First-principles data

Task: estimate the DFT (r2SCAN) result for TiSi3C4 (R3m) (at 16 GPa).
Answer: wavenumber of the lowest-lying optical phonon at the Brillouin zone centre (negative if imaginary) 102.2 cm-1, Tr(κL)/3 at room temperature 140.0 W/m·K, in-plane (⊥ c) lattice thermal conductivity at room temperature 197.0 W/m·K and average lattice thermal conductivity of the isotopically pure crystal at room temperature 164.3 W/m·K